Q: What does HSE06 hybrid DFT give for a neutral nitrogen vacancy (next to 3 Mg, 2 Ta and 1 Ti) in Mg$_{4}$N$_{8}$Ta$_{3}$Ti (space group #166) (32-site supercell, all Δμ = 0 relative to the elemental phases) (remark: doubtful: it includes the strain energy of another functional's geometry)?
A: The defect formation energy is 3.30 eV.

Task: estimate the GGA-PBEsol result for a neutral selenium vacancy (site 1 of 4) in Cd$_{3}$HgSe$_{4}$ (space group #6) (32-site supercell, all Δμ = 0 relative to the elemental phases).
Answer: defect formation energy 1.98 eV

Task: estimate the r2SCAN+SOC result for a neutral tantalum vacancy in IrRhTaZn (space group #119) (32-site supercell, all Δμ = 0 relative to the elemental phases) (remark: doubtful: it includes the strain energy of another functional's geometry).
Answer: defect formation energy 3.88 eV

Task: estimate the GGA-PBEsol result for a neutral Mn-on-Ga antisite (6-fold site) in MnFe6Ga6 (space group Immm) (26-atom cell, from the pure elements).
Answer: defect formation energy 1.30 eV